First-principles data

We ran r²SCAN+rVV10 on Be/Ge co-substituted wurtzite AlN with cation-site fractions of 12.5% Be and 12.5% Ge (stress-free, one quasi-random Al36Be6Ge6N48 cell) and found that its mean Born effective charge of nitrogen at right angles to the c axis is -2.52 e and its mean BEC of N along c is -2.67 e.
When Mg/Sn co-substituted wurtzite AlN with cation-site fractions of 8.33% Mg and 8.33% Sn (stress-free, one quasi-random Al40Mg4Sn4N48 cell) is calculated with r²SCAN+rVV10, the mean Born effective charge of nitrogen at right angles to the c axis is -2.54 e and the mean BEC of N along c is -2.70 e.
When Mg/Si co-substituted wurtzite AlN with cation-site fractions of 16.7% Mg and 16.7% Si ((0001) film at +2% biaxial strain, one quasi-random Al32Mg8Si8N48 cell) is calculated with r²SCAN+rVV10, the mean Born effective charge of nitrogen at right angles to the c axis is -2.53 e and the mean BEC of N along c is -2.68 e.
We ran r²SCAN+rVV10 on wurtzite Al0.75Sc0.25N doped with 4.17% Y on the cation sites (stress-free, one quasi-random Al34Sc12Y2N48 cell) and found that its mean Born effective charge of nitrogen at right angles to the c axis is -2.74 e and its mean BEC of N along c is -2.88 e.
We ran r²SCAN+rVV10 on wurtzite AlN with Ca on 12.5% of the cation sites and Zr on 12.5% of the cation sites (stress-free, one quasi-random Al36Ca6Zr6N48 cell) and found that its mean Born effective charge of nitrogen at right angles to the c axis is -2.70 e and its mean BEC of N along c is -2.84 e.
We ran r²SCAN+rVV10 on Mg/Zr co-substituted wurtzite AlN with cation-site fractions of 16.7% Mg and 16.7% Zr ((0001) film at +3% biaxial strain, one quasi-random Al32Mg8Zr8N48 cell) and found that its mean Born effective charge of nitrogen at right angles to the c axis is -2.70 e and its mean BEC of N along c is -2.97 e.
When Be/Si co-substituted wurtzite GaN with cation-site fractions of 12.5% Be and 12.5% Si (stress-free, one quasi-random Ga36Be6Si6N48 cell) is calculated with r²SCAN+rVV10, the mean Born effective charge of nitrogen at right angles to the c axis is -2.59 e and the mean BEC of N along c is -2.72 e.
When Zn/Hf co-substituted wurtzite AlN with cation-site fractions of 16.7% Zn and 16.7% Hf ((0001) film at -2% biaxial strain, one quasi-random Al32Zn8Hf8N48 cell) is calculated with r²SCAN+rVV10, the mean Born effective charge of nitrogen at right angles to the c axis is -2.66 e and the mean BEC of N along c is -2.81 e.
We ran r²SCAN+rVV10 on Mg/W co-substituted wurtzite GaN with cation-site fractions of 25% Mg and 8.33% W (stress-free, one quasi-random Ga32Mg12W4N48 cell) and found that its mean Born effective charge of nitrogen at right angles to the c axis is -2.56 e and its mean BEC of N along c is -2.73 e.
When wurtzite Al0.67Sc0.33N with Gd on 16.7% of the cation sites (stress-free, one quasi-random Al24Sc16Gd8N48 cell) is calculated with r²SCAN+rVV10, the mean Born effective charge of nitrogen at right angles to the c axis is -2.90 e and the mean BEC of N along c is -3.04 e.
We ran r²SCAN+rVV10 on wurtzite Al0.83Sc0.17N doped with 8.33% In on the cation sites (stress-free, one quasi-random Al36Sc8In4N48 cell) and found that its mean Born effective charge of nitrogen at right angles to the c axis is -2.66 e and its mean BEC of N along c is -2.82 e.
When Li/Hf co-substituted wurtzite AlN with cation-site fractions of 4.17% Li and 8.33% Hf (stress-free, one quasi-random Al42Hf4Li2N48 cell) is calculated with r²SCAN+rVV10, the mean Born effective charge of nitrogen at right angles to the c axis is -2.58 e and the mean BEC of N along c is -2.75 e.
When wurtzite Al0.67Sc0.33N doped with 2.08% B on the cation sites (stress-free, one quasi-random Al31Sc16BN48 cell) is calculated with r²SCAN+rVV10, the mean Born effective charge of nitrogen at right angles to the c axis is -2.75 e and the mean BEC of N along c is -2.94 e.
We ran r²SCAN+rVV10 on wurtzite Al0.75Sc0.25N carrying Si on the cation sublattice at 2.08% site occupancy and C on the anion sublattice at 2.08% site occupancy (stress-free, one quasi-random Al35Sc12SiCN47 cell) and found that its mean Born effective charge of nitrogen at right angles to the c axis is -2.72 e, its mean BEC of N along c is -2.88 e, its mean Born effective charge of carbon at right angles to the c axis is -2.54 e and its mean BEC of C along c is -3.02 e.
We ran r²SCAN+rVV10 on In/La co-substituted wurtzite AlN with cation-site fractions of 12.5% In and 12.5% La (stress-free, one quasi-random Al36In6La6N48 cell) and found that its mean Born effective charge of nitrogen at right angles to the c axis is -2.77 e and its mean BEC of N along c is -2.91 e.
When Mg/Ti co-substituted wurtzite AlN with cation-site fractions of 8.33% Mg and 8.33% Ti ((0001) film at 0% biaxial strain, one quasi-random Al40Mg4Ti4N48 cell) is calculated with r²SCAN+rVV10, the mean Born effective charge of nitrogen at right angles to the c axis is -2.58 e and the mean BEC of N along c is -2.78 e.
We ran r²SCAN+rVV10 on wurtzite GaN with Ca on 8.33% of the cation sites and Zr on 8.33% of the cation sites ((0001) film at +2% biaxial strain, one quasi-random Ga40Ca4Zr4N48 cell) and found that its mean Born effective charge of nitrogen at right angles to the c axis is -2.75 e and its mean BEC of N along c is -2.91 e.
We ran r²SCAN+rVV10 on wurtzite Al0.75Sc0.25N doped with 8.33% La on the cation sites ((0001) film at +1% biaxial strain, one quasi-random Al32Sc12La4N48 cell) and found that its mean Born effective charge of nitrogen at right angles to the c axis is -2.84 e and its mean BEC of N along c is -3.00 e.
When wurtzite Al0.75Sc0.25N with Si on 6.25% of the cation sites and compensating vacancies on 2.08% of the cation sites ((0001) film at -3% biaxial strain, one quasi-random Al32Sc12Si3N48 cell) is calculated with r²SCAN+rVV10, the mean Born effective charge of nitrogen at right angles to the c axis is -2.70 e and the mean BEC of N along c is -2.82 e.
When Ca/Sn co-substituted wurtzite GaN with cation-site fractions of 8.33% Ca and 8.33% Sn (stress-free, one quasi-random Ga40Ca4Sn4N48 cell) is calculated with r²SCAN+rVV10, the mean Born effective charge of nitrogen at right angles to the c axis is -2.67 e and the mean BEC of N along c is -2.80 e.
When Zn/Si co-substituted wurtzite GaN with cation-site fractions of 16.7% Zn and 16.7% Si ((0001) film at 0% biaxial strain, one quasi-random Ga32Zn8Si8N48 cell) is calculated with r²SCAN+rVV10, the mean Born effective charge of nitrogen at right angles to the c axis is -2.62 e and the mean BEC of N along c is -2.74 e.
When wurtzite Al0.75Sc0.25N with Ca on 4.17% of the cation sites and O on 4.17% of the anion sites (stress-free, one quasi-random Al34Sc12Ca2N46O2 cell) is calculated with r²SCAN+rVV10, the mean Born effective charge of nitrogen at right angles to the c axis is -2.71 e, the mean BEC of N along c is -2.85 e, the mean Born effective charge of oxygen at right angles to the c axis is -2.26 e and the mean BEC of O along c is -2.43 e.
When Sr/Sn co-substituted wurtzite GaN with cation-site fractions of 12.5% Sr and 12.5% Sn (stress-free, one quasi-random Ga36Sr6Sn6N48 cell) is calculated with r²SCAN+rVV10 (remark: the gap is narrow, which makes responses unsure), the mean Born effective charge of nitrogen at right angles to the c axis is -2.72 e and the mean BEC of N along c is -2.80 e.
We ran r²SCAN+rVV10 on Zn/Ti co-substituted wurtzite AlN with cation-site fractions of 16.7% Zn and 16.7% Ti ((0001) film at -2% biaxial strain, one quasi-random Al32Zn8Ti8N48 cell) and found that its mean Born effective charge of nitrogen at right angles to the c axis is -2.67 e and its mean BEC of N along c is -2.81 e.